First-principles data

Q: What does r2SCAN ΔSCF on r2SCAN+rVV10 geometries give for a surface O atom (bonded to Si, and to Mo of the adsorbate; 0.4 Å below the adsorbate-free surface's top heavy atom) beside the adsorbed product of the step O-Mo(NMe2)3* + H2O → O-Mo(NMe2)2(OH)* + HNMe2 (earlier: Mo(NMe2)4 binds at O-H and loses NMe2 as HNMe2) on α-cristobalite SiO2(101) with 4.9 single silanols per nm² (coverage 0.61 per nm²) (remark: its lab check passed, but had no case like this; not fully relaxed in its magnetic state; the product may have lower forms)?
A: The EB(O 1s) (adsorbate-free surface E_vac = 0, calibrated to one experimental line) is 536.63 eV, the EB(O 1s) − EB(substrate O 1s) is -1.35 eV, the initial-state component of the O 1s binding energy shift with respect to the substrate line is -0.43 eV and the final-state component of the O 1s CLS (referenced to the substrate line) is -0.92 eV.